DFT results

formula  functional  volume change on adding the dopant [Å³]  energy remaining after the dopant is removed [eV]  absolute value of the volume change that persists after the dopant is removed [Å³]
Si₀.₅Ge₀.₅/amorphous Ti₀.₅₀(Si,Ge)0.50 interface (sample 17) with Ga in place of Si at site 1 of layer 3 (neighboring atoms: 3 Ge and 1 Si)  r2SCAN meta-GGA  -1.51  0.00066  0.27